DFT results

When Cu diffusion along the (21-31) twin boundary in hcp Ru is calculated with r²SCAN (remark: this method missed its lab check), the migration barrier of the pair of substitutional Cu and a vacancy on Ru sites (along [-12-1-3]) is 1.72 eV, the migration barrier of the pair of substitutional Cu and a vacancy on Ru sites (in the plane, perpendicular to [-12-1-3]) is 1.72 eV, the migration barrier of the Cu interstitial or interstitialcy (along [-12-1-3]) is 1.24 eV and the migration barrier of the Cu interstitial or interstitialcy (in the plane, perpendicular to [-12-1-3]) is 1.85 eV.